{"compound": "layer of atomic O on the Si-terminated hexagonal MoSi2(10-11) surface", "system": "5.6 O atoms per nm²", "method": "BEEF-vdW on rescaled rev-vdW-DF2 geometries", "remark": "the same calculation in rev-vdW-DF2 missed its lab check on pure metals", "average O adsorption energy referenced to gaseous H2O less H2, negative if exothermic [eV]": -1.11}
{"compound": "unmodified aluminum (111)", "system": "ordered monolayer of the thiol C6H6S (R-SH → RS* + ½ H2, R = phenyl), molecular coverage 4.15 nm⁻², 2 per periodic cell", "method": "rev-vdW-DF2", "avg. no. of bonds to substrate [per molecule]": 2, "average S–Al bond length (molecule–surface) [Å]": 2.46}
{"compound": "ordered In0.25Al0.75As", "space_group": "P-43m, No. 215", "system": "Sr(Al), ordered phase of the alloy", "method": "DFT-HSE06", "remark": "not checked against measurements", "charge-state transition level (0/−1) referenced to the VBM [eV]": 0.46, "charge-state transition level (0/−1) under the CBM [eV]": 1.69}
{"compound": "Br-exchanged Ge(110):H (one H per top Ge atom) with 2.2 H per nm² converted to Br", "system": "1.36 nm² supercell", "method": "rev-vdW-DF2//r2SCAN+rVV10", "remark": "r2SCAN+rVV10 missed its lab check on level shifts", "shift of the vacuum level from the unmodified surface, relative to the potential deep in the slab [eV]": 0.62}
{"compound": "first-formed intermediate in the aqueous reaction of HF2⁻ with the SnO model cluster Sn(OH)-OSnOH that breaks the tin–oxygen bond", "system": "3 further explicit waters, etchant at 1 mol/L, a path on which the metal first binds the new group; at this point: with the bond whole and a new group other than water on the metal", "method": "ωB97M-V/SMD//B3LYP-D4", "WBI(Sn–O_leaving)": 0.50, "intrinsic atomic orbital (IAO) charge on the Sn center [e]": 1.18, "leaving O atom charge (IAO) [e]": -0.86, "Sn–F Wiberg index for the newly created bond": 0.44}
{"compound": "Ni3Si", "space_group": "Pm-3m, No. 221", "system": "dissolved Sn, element-rich limits at μi = μi(pure element) or where a vacancy formation energy reaches zero, other compounds neglected", "method": "PBEsol on r2SCAN geometries", "remark": "not checked against measurements; a lower, disordered structure isn't counted; this route is in doubt", "activation energy for interstitial diffusion at equilibrium under Ni-rich conditions, referenced to the most stable site [eV]": 7.39, "activation energy for interstitial diffusion at equilibrium under Si-rich conditions, referenced to the most stable site [eV]": 5.79}
{"compound": "cubic GaAs", "system": "O(As)–Ga(As) pair, charge 0, spin 1/2, about C1 symmetry, nucleus: Ga with 3 As at 2.46 to 2.50 Å and 1 Ga at 2.49 Å, 2.49 Å from the atom with the most spin", "method": "r2SCAN on HSE06 geometries", "remark": "the isotropic part lacks core polarization; in a test radical the isotropic part was over 25% off the all-electron value", "⁶⁹Ga isotropic hyperfine coupling [MHz]": 264, "dipolar hyperfine coupling T(⁶⁹Ga) (A∥ = A_iso + 2T) [MHz]": 24.0}
{"compound": "NbSi2", "space_group": "P6222", "system": "Y migration by the vacancy mechanism, on Nb's site, paired with a vacancy of Nb", "method": "RPBE on r2SCAN geometries", "remark": "not checked against measurements; an upper bound; activation energies built on it missed their lab check", "migration energy along [001] [eV]": 4.52, "upper bound on the migration barrier for three-dimensional diffusion [eV]": 4.74, "energy of the highest solute–vacancy exchange transition state above the lowest-energy solute–vacancy pair [eV]": 3.98}
{"compound": "the reaction CH3CH2CH* → CH3CH2C* + H* on Ir(100)", "method": "harmonic transition-state theory on rev-vdW-DF2", "remark": "this method missed its lab check on barriers", "log10(k1/s⁻¹), forward step, T = 200 °C": 12.6, "log10(k1/s⁻¹), forward step, T = 300 °C": 12.6, "log10(k1/s⁻¹), forward step, T = 400 °C": 12.7, "log10 of the backward rate constant in site⁻¹ s⁻¹ at 300 °C and unit coverages": 4.3}
{"compound": "gaseous RhCl2(NH2)", "system": "name: amidodichlororhodium", "method": "binary-encounter-Bethe (BEB) theory on G0W0 levels//ωB97X-D3(BJ)", "remark": "not checked against measurements; a ground state's spin is unsure", "Maxwell-averaged electron ionisation rate coefficient ⟨σv⟩ at Te = 2 eV [m³/s]": 5.1e-16, "Maxwell-averaged electron ionisation rate coefficient ⟨σv⟩ at Te = 3 eV [m³/s]": 4e-15, "Maxwell-averaged electron ionisation rate coefficient ⟨σv⟩ at Te = 5 eV [m³/s]": 2.4e-14, "Maxwell-averaged electron ionisation rate coefficient ⟨σv⟩ at Te = 10 eV [m³/s]": 1.2e-13}
{"compound": "rhombohedral LaAlO3", "system": "N(O)–Hf(Al) pair, charge 0, C1 symmetry, atom: the defect's N, with 1 Al, 1 Hf and 4 La as neighbours", "method": "DFT-r2SCAN", "remark": "the structure changed as it relaxed", "on-site IFC along the stiffest principal axis (rest of the lattice fixed) [eV/Å²]": 42.8, "intermediate principal value of the onsite force-constant tensor Φii (all other atoms clamped) [eV/Å²]": 9.04, "on-site force constant along the softest direction (all other atoms fixed) [eV/Å²]": 8.33}
{"compound": "O vacancy complexed with added hydrogen near the interface of a Si4O5N2 film with its Si(001) substrate", "system": "1.5 Å from interface 1 on the amorphous Si4O5N2 side", "method": "HISS", "remark": "one site in one model; shallow levels aren't counted; the passivant doesn't stay bonded at the defect", "stable charge state at the Si VBM [e]": 1, "defect charge state with the Fermi level at the Si conduction band edge [e]": -1}
{"compound": "AlAs", "space_group": "F-43m, No. 216", "system": "Si on As's site at the As core of the 90° Shockley partial, Burgers vector 1/6⟨112⟩, line along ⟨110⟩, glide plane (111), core structure: glide set, with the double-period reconstruction, one defect per 16.1 Å of line", "method": "DFT-r2SCAN", "remark": "this method missed its lab check in Si; includes the potential of a charged line, which depends on the cell", "Eb to the dislocation (q = -1, Eb > 0 attractive) [eV]": 1.27}
{"compound": "hydroxylated monoclinic HfO2(001), with 7.6 bridging OH per nm²", "system": "band of the O-H stretch of OH bonded to two Hf and Mo (one mode per cell) at the reacting site after the step O-H* + MoO2Cl2 → O-MoO2Cl* + HCl, 1.1 nm² cell", "method": "DFT-PBEsol", "remark": "the product may have lower forms", "average length of the stretching bonds [Å]": 0.977}
{"compound": "amorphous indium zinc oxide with an atomic In:Zn ratio of 1:2", "system": "O atom (bonded to 3 In and 1 Zn; 3.31 Å from the defect) at interstitial H (charge -1; as H on metal; nearest metals In at 1.9 Å, In at 2.0 Å, Zn at 2.8 Å, In at 2.9 Å and Zn at 3.1 Å)", "method": "LAK on r2SCAN geometries", "remark": "such values missed their lab check; a learned potential made the glass; usually not the lowest form at this charge", "NQCC C_Q for ¹⁷O [MHz]": 2.00}
{"compound": "antipolar orthorhombic (Pbca) HfO2 with Y on 6.25% of the cation sites and Nb on 6.25% of the cation sites", "system": "clamped to the polar phase's (001) plane at +2% biaxial strain, in its own lowest orientation, one quasi-random Hf28Y2Nb2O64 cell", "method": "DFT-r2SCAN", "remark": "not checked against measurements", "shortest axis of the pseudocubic unit cell [Å]": 4.941, "intermediate pseudocubic lattice constant [Å]": 5.143, "largest of the three pseudocubic cell lengths [Å]": 5.363}